Calculated properties

We ran GFN1-xTB (tight binding) on SnSiGe$_2$ (space group P3m1) ((0001) in-plane biaxial strain of +3%) (remark: without LO-TO splitting) and found that its top optical phonon is 291 cm-1.
We ran PET-OMAD-S (machine-learned potential) on beryllium (space group P6$_3$/mmc) ((0001) in-plane biaxial strain of +0.8%) (remark: without LO-TO splitting) and found that its top optical phonon is 694 cm-1.